At the r2SCAN meta-GGA level, GaTeBr (space group Pnnm) (remark: the doped crystal may be unstable) shows an electron-phonon coupling λ with 0.05 electrons per atom in r2SCAN of 3.50, a logarithmic mean energy of the phonons that couple with 0.05 electrons per atom in r2SCAN of 5.5 meV, a superconducting temperature by anisotropic theory with 0.05 electrons per atom in r2SCAN of 18.4 K and a superconducting temperature with 0.05 electrons per atom in r2SCAN of 18.1 K.
At the r2SCAN meta-GGA level, Na2CaTa2Nb2O8 (space group P2/m) shows an electron-phonon coupling λ with 0.05 electrons per atom in r2SCAN of 1.00, a logarithmic mean energy of the phonons that couple with 0.05 electrons per atom in r2SCAN of 20.5 meV, a superconducting temperature by anisotropic theory with 0.05 electrons per atom in r2SCAN of 17.3 K and a superconducting temperature with 0.05 electrons per atom in r2SCAN of 16.4 K.